First-principles data

- tungsten trioxide (WO3) [P21/c, monoclinic]: r2SCAN formation energy per atom -2.32 eV/atom [measured: WO3 (monoclinic, P21/c): formation enthalpy = -842.7 kJ/mol (298 K)]
- NdCoSi2 [Cmcm]: r2SCAN formation energy per atom -0.71 eV/atom
- stannite SnHgCu2Te4: PBEsol formation energy per atom -0.11 eV/atom
- GaFe2Y [Pmma, orthorhombic]: r2SCAN formation energy per atom -0.29 eV/atom
- NaYMgWO6 [Pc]: r2SCAN formation energy per atom -2.89 eV/atom
- Na4CuTeO6 [P2/c]: r2SCAN formation energy per atom -1.54 eV/atom
- perovskite cesium cadmium fluoride: r2SCAN formation energy per atom -2.73 eV/atom
- LiBeN [P21/c]: r2SCAN formation energy per atom -1.00 eV/atom
- Ti2GeC MAX phase [P63/mmc]: r2SCAN formation energy per atom -0.89 eV/atom
- V4AlGeC2 [P-6m2]: r2SCAN formation energy per atom -0.56 eV/atom
- IrSn7Ag16Te8S16 [Fmm2, orthorhombic]: r²SCAN+rVV10 formation energy per atom -0.20 eV/atom
- Sr16CdZn7P16 [P1]: HSEsol formation energy per atom -1.06 eV/atom
- Cd2ZnSe3 [Imm2]: r²SCANh formation energy per atom -0.83 eV/atom
- Cd15HgMg8Se16S8 [P1, triclinic]: HSEsol formation energy per atom -0.97 eV/atom
- AlCo2Lu2 [Immm, orthorhombic]: r2SCAN formation energy per atom -0.34 eV/atom
- Cd3Hg8CuTe12 [P1, triclinic]: r²SCAN+rVV10 formation energy per atom -0.23 eV/atom
- Be2W3B2 [Immm, orthorhombic]: r2SCAN formation energy per atom -0.31 eV/atom
- zirconium tin carbide MAX phase: r2SCAN formation energy per atom -0.88 eV/atom
- Y2TeS2 [Immm]: r²SCAN+rVV10 formation energy per atom -2.17 eV/atom
- AlAu2LaGe [P4/nmm, tetragonal]: r2SCAN formation energy per atom -0.79 eV/atom
- ordered Sn0.5Ge0.5Te [Pm, monoclinic]: r2SCAN formation energy per atom -0.13 eV/atom
- HgCuF4 [I4/mcm, tetragonal]: r2SCAN formation energy per atom -1.73 eV/atom
- VAs [Cmcm]: r2SCAN formation energy per atom -0.67 eV/atom
- Zn3W [Pm-3m, cubic]: r2SCAN formation energy per atom 0.11 eV/atom
- Ca4TeS3 [I4/mmm]: r2SCAN formation energy per atom -2.25 eV/atom
- AlSrGe [P-6m2, hexagonal]: r²SCAN+rVV10 formation energy per atom -0.57 eV/atom
- cadmium polonide (CdPo) [F-43m, cubic]: r2SCAN formation energy per atom -0.37 eV/atom
- HgAuK [Pnma, orthorhombic]: r2SCAN formation energy per atom -0.34 eV/atom
- Zr4CuN2 [I4/mmm]: r2SCAN formation energy per atom -1.17 eV/atom
- Sn2Te5 [C2/m, monoclinic]: r2SCAN formation energy per atom -0.10 eV/atom
- cobalt triantimonide skutterudite: r2SCAN formation energy per atom -0.14 eV/atom [measured: formation enthalpy = -15 kcal/mol (298 K)]
- AlNb5 [Cmmm, orthorhombic]: r2SCAN formation energy per atom -0.13 eV/atom